Simulation summary

formula  symmetry  functional  result
BiMnCl6  C2, #5  r2SCAN+U+rVV10  exfoliation energy per unit area 11.5 meV Å⁻²; exfoliation energy E_exf 54 meV atom⁻¹; single-layer ionisation potential 7.60 eV
NiV2Se4  P-3m1, #164  r2SCAN+rVV10  exfoliation energy per unit area 24.2 meV Å⁻²; exfoliation energy E_exf 39 meV atom⁻¹; single-layer ionisation potential 5.64 eV; 1L electron affinity 5.47 eV
H5As3O10 (triarsenic acid)  P-1, #2  r2SCAN+rVV10  exfoliation energy per unit area 35.0 meV Å⁻²; exfoliation energy E_exf 64 meV atom⁻¹; rigid-layer exfoliation energy 56.4 meV Å⁻²; single-layer ionisation potential 8.03 eV; 1L electron affinity 3.52 eV
Nb3TeI3Cl4  P3m1, #156  r2SCAN+rVV10  exfoliation energy per unit area 14.2 meV Å⁻²; exfoliation energy E_exf 60 meV atom⁻¹; exfoliation energy from a more stable stacking 14.9 meV Å⁻²
Cr2Se2ICl  Pmm2  r2SCAN+rVV10  exfoliation energy per unit area 16.1 meV Å⁻²; exfoliation energy E_exf 49 meV atom⁻¹; work function difference ΔΦ between the two faces of the monolayer 0.65 eV; M_tot (monolayer) 6 μB per formula unit
InTe (indium monotelluride)  C2/m, #12  r2SCAN+rVV10  exfoliation energy per unit area 18.0 meV Å⁻²; exfoliation energy E_exf 121 meV atom⁻¹; rigid-layer exfoliation energy 24.5 meV Å⁻²
SnPO3F (tin(II) monofluorophosphate)  P2_1/c, #14  r2SCAN+rVV10  exfoliation energy per unit area 20.8 meV Å⁻²; exfoliation energy E_exf 48 meV atom⁻¹; single-layer ionisation potential 6.93 eV; 1L electron affinity 2.64 eV
Sr6IrZn  C2/m, #12  r2SCAN+rVV10  exfoliation energy per unit area 40.1 meV Å⁻²; exfoliation energy E_exf 273 meV atom⁻¹; monolayer DOS at E_F 0.66 per eV per atom; monolayer work function 2.34 eV; monolayer thickness excluding van der Waals radii 3.97 Å
SrCoGe  P4/nmm  r2SCAN+rVV10  exfoliation energy per unit area 53.7 meV Å⁻²; exfoliation energy E_exf 146 meV atom⁻¹; monolayer DOS at E_F 0.80 per eV per atom; monolayer work function 2.82 eV; M_tot (monolayer) 0.32 μB per formula unit
GeSbSe  Pnna, #52  r2SCAN+rVV10  exfoliation energy per unit area 17.1 meV Å⁻²; exfoliation energy E_exf 82 meV atom⁻¹; single-layer ionisation potential 5.67 eV
CrSe2 (chromium diselenide)  P6_3/mmc, #194  r2SCAN+rVV10  exfoliation energy per unit area 20.5 meV Å⁻²; exfoliation energy E_exf 64 meV atom⁻¹; exfoliation energy from a more stable stacking 21.3 meV Å⁻²; single-layer ionisation potential 5.95 eV
Ba6PdP  C2/m, #12  r2SCAN+rVV10  exfoliation energy per unit area 39.0 meV Å⁻²; exfoliation energy E_exf 292 meV atom⁻¹; monolayer DOS at E_F 1.63 per eV per atom; monolayer work function 2.44 eV; monolayer thickness excluding van der Waals radii 4.16 Å
Ga2S3 (gallium sesquisulfide)  R-3m, #166  r2SCAN+rVV10  exfoliation energy per unit area 17.9 meV Å⁻²; exfoliation energy E_exf 39 meV atom⁻¹; single-layer ionisation potential 6.88 eV; 1L electron affinity 6.03 eV
BiSiSe3  R-3, #148  r2SCAN+rVV10  exfoliation energy per unit area 15.6 meV Å⁻²; exfoliation energy E_exf 63 meV atom⁻¹; single-layer ionisation potential 5.99 eV
AgAlP2S6  C2, #5  r2SCAN+rVV10  exfoliation energy per unit area 16.7 meV Å⁻²; exfoliation energy E_exf 52 meV atom⁻¹; single-layer ionisation potential 6.09 eV; 1L electron affinity 3.59 eV
ZrTi2Te6  P-31m, #162  r2SCAN+rVV10  exfoliation energy per unit area 22.0 meV Å⁻²; exfoliation energy E_exf 95 meV atom⁻¹; monolayer DOS at E_F 0.41 per eV per atom; monolayer work function 4.98 eV; monolayer thickness excluding van der Waals radii 3.46 Å